Relaxed structures from a DFT study of Nb on Hf's site next to Y on Hf's site in HfO2 (P21/c)

They can include metastable forms, forms that only their symmetry keeps from distorting, and reference structures, such as a clean host or a free molecule. Many lattices were held, and may come from another functional. Learned potentials proposed many of the starting structures, and made any amorphous part.

A supercell with the defect (46 Hf, 1 Nb, 96 O and 1 Y atoms, charge -1, net moment 1 μB), relaxed in HSE06:
144
Lattice="-4.2489 10.3633 -5.2169 4.2489 10.3633 5.2169 11.0918 -5.1816 -5.2374" pbc="T T T"
Nb 7.731 5.427 -8.921
O 6.069 6.532 -7.952
O 6.639 3.841 -7.732
O 6.648 9.036 -7.733
O 8.299 6.037 -7.108
O 8.458 0.834 -7.032
O 3.346 6.039 -7.024
O 8.479 11.237 -7.042
Hf 5.09 4.973 -6.768
Hf 5.077 10.154 -6.759
Hf 7.303 2.366 -6.305
Hf 2.188 7.558 -6.309
Hf 7.267 7.575 -6.322
O -1.178 8.611 -6.067
O 9.029 8.62 -6.056
O 9.026 -1.737 -6.042
O 9 3.354 -6.004
O 3.911 3.458 -6.031
O 3.915 8.634 -6.037
O 10.844 11.633 -5.354
O 10.867 -3.932 -5.335
O 5.72 1.246 -5.34
O 10.855 1.239 -5.345
O 0.63 6.437 -5.336
O 5.728 6.443 -5.331
O 10.917 6.516 -5.275
O 0.624 11.622 -5.35
O 5.739 11.626 -5.344
O 6.214 3.929 -5.116
O 1.111 9.12 -5.141
O 6.209 9.118 -5.116
O 8.058 6.887 -4.454
O 8.023 1.703 -4.396
O 2.927 6.916 -4.416
O -2.183 12.079 -4.424
O 2.937 12.088 -4.429
O 8.051 12.091 -4.427
Hf 9.755 2.798 -4.157
Hf 9.777 7.98 -4.157
Hf 9.757 -2.379 -4.15
Hf 4.65 2.811 -4.147
Hf -0.47 8.009 -4.145
Hf 4.646 7.993 -4.142
Hf -0.454 13.178 -4.14
Hf 4.647 13.171 -4.145
Hf 9.781 13.191 -4.148
Hf 6.86 0.207 -3.705
Hf 11.988 0.218 -3.717
Hf 1.751 5.409 -3.694
Hf 6.874 5.4 -3.709
Hf 11.996 5.397 -3.708
Hf 1.758 10.576 -3.702
Hf 6.878 10.588 -3.705
Hf 11.988 10.583 -3.713
Hf 6.868 15.76 -3.698
O -1.698 9.471 -3.531
O 8.586 -0.874 -3.424
O 3.477 4.322 -3.423
O 8.592 4.316 -3.428
O 3.499 9.515 -3.43
O 8.588 9.496 -3.436
O 3.477 14.678 -3.422
O 8.571 14.667 -3.42
O 0.265 11.771 -2.757
O 5.304 1.337 -2.734
O 10.42 1.329 -2.735
O 0.171 6.503 -2.721
O 5.305 6.52 -2.73
O 10.415 6.509 -2.721
O 5.31 11.703 -2.731
O 10.416 11.694 -2.746
O 5.299 16.882 -2.732
O 0.739 8.983 -2.569
O 5.785 -1.342 -2.518
O 0.676 3.847 -2.497
O 5.783 3.85 -2.506
O 10.894 3.849 -2.491
O 5.791 9.028 -2.505
O 10.895 9.017 -2.519
O 0.676 14.244 -2.491
O 5.778 14.212 -2.501
O 2.503 0.864 -1.811
O 7.602 0.857 -1.807
O 2.497 6.056 -1.814
O 7.613 6.055 -1.824
O 12.736 6.051 -1.822
O 2.509 11.228 -1.805
O 7.612 11.231 -1.816
O 2.501 16.411 -1.819
Hf 4.222 -0.218 -1.538
Hf -0.898 4.962 -1.526
Hf 4.212 4.97 -1.537
Hf 9.334 4.965 -1.539
Hf 4.221 10.149 -1.533
Hf 9.334 10.146 -1.549
Y -0.904 10.18 -1.524
Hf -0.895 15.332 -1.522
Hf 4.221 15.337 -1.531
Hf 1.33 2.373 -1.085
Hf 6.438 2.373 -1.094
Hf 11.557 2.379 -1.095
Hf 1.313 7.57 -1.09
Hf 6.44 7.558 -1.094
Hf 11.551 7.55 -1.101
Hf 1.345 12.749 -1.08
Hf 6.445 12.744 -1.09
Hf 1.331 17.922 -1.085
O 3.046 3.459 -0.815
O 8.156 3.46 -0.817
O 13.27 3.472 -0.813
O 3.052 8.639 -0.812
O 8.16 8.639 -0.823
O 3.057 13.832 -0.803
O 4.877 6.435 -0.121
O 9.978 6.435 -0.123
O 4.884 11.618 -0.119
O 0.241 3.918 0.114
O 5.352 3.926 0.106
O 10.461 3.927 0.108
O 5.357 9.107 0.106
O 10.467 9.102 0.089
O 0.24 14.314 0.11
O 5.362 14.293 0.108
O 0.255 19.471 0.1
O 0.288 9.062 0.174
O 2.085 6.885 0.794
O 7.181 6.908 0.793
O 12.28 6.903 0.785
O 2.121 12.063 0.8
O 7.178 12.094 0.8
O 2.076 17.24 0.785
Hf 3.784 7.988 1.075
Hf 8.899 7.987 1.066
Hf 3.798 13.172 1.084
Hf 6.006 5.4 1.523
Hf 6.011 10.579 1.519
O 2.611 4.307 1.805
O 2.625 9.488 1.816
O 7.735 9.506 1.778
O 2.611 14.663 1.806
O 4.44 6.526 2.492
O 4.449 11.7 2.503
O 4.932 9.033 2.716
Hf 3.366 10.143 3.699
